First-principles data

With r2SCAN, we obtain for CsN7Sc4Zr2 (R-3m) a net spin moment of 0.00 μB per atom.
Calculations on As4S6 (Fd-3m) with r2SCAN+rVV10 yield a net spin moment of 0.00 μB per atom.
Calculations on titanite-type AlCaFO4Si with r2SCAN yield a net spin moment of 0.00 μB per atom.
With r2SCAN+rVV10, we obtain for Br3CdIn (Pnma) a net spin moment of 0.00 μB per atom.
Calculations on Ba2PdAl2Si3S12 (I4/mcm) with r2SCAN yield a net spin moment of 0.00 μB per atom.
With r2SCAN+U+rVV10, we obtain for O6PdV2 (P-1) a net spin moment of 0.00 μB per atom.
With r2SCAN, we obtain for BGe15HfNb31 (Cm) a net spin moment of 0.00 μB per atom.
Calculations on Co4Fe3Ge (P4/mmm) with r2SCAN yield a net spin moment of 1.97 μB per atom.